At the HSE06 level, CaNi(SeO4)2 (R-3) shows an electronic permittivity of 3.22, a refractive index of 1.79, a birefringence of 0.049, a reflectance below the gap of 0.081 and an electronic polarisability of 14.7 Å³ per formula unit. According to r2SCAN, Bi<sub>2</sub>Si<sub>3</sub>O<sub>9</sub> (P6<sub>3</sub>/m, hexagonal) (at T = 600 K) has a lattice thermal conductivity (a) of 1.7 W/(m K), a lattice thermal conductivity (b) of 1.7 W/(m K) and a lattice thermal conductivity (c) of 1.5 W/(m K).